Simulation summary

We ran rev-vdW-DF2 on the reaction Ni(iPr-amd)2(g) + 2/3 Si3H8(g) → NiSi2(s) + 2 CH3CH(CH3)NC(CH3)NC(CH3)CH3(g) + 11/3 H2(g) (iPr-amd: N,N'-diisopropylacetamidinate) (remark: this method missed its lab check, putting depositions too far uphill) and found that its electronic reaction energy is -0.75 eV, its reaction free energy with each gas at 1 bar (200 °C) is -3.74 eV, its reaction free energy with each gas at 1 bar (300 °C) is -4.27 eV and its reaction free energy with each gas at 1 bar (400 °C) is -4.80 eV.

We ran optB88-vdW//rev-vdW-DF2 on the reaction WCl6(g) + 10 SiH3Cl(g) → WSi2(s) + 8 SiCl2(g) + 15 H2(g) (remark: this method missed its lab check, putting depositions too far uphill) and found that its electronic reaction energy is 6.61 eV, its reaction free energy with each gas at 1 bar (200 °C) is -1.51 eV, its reaction free energy with each gas at 1 bar (300 °C) is -3.01 eV and its reaction free energy with each gas at 1 bar (400 °C) is -4.53 eV.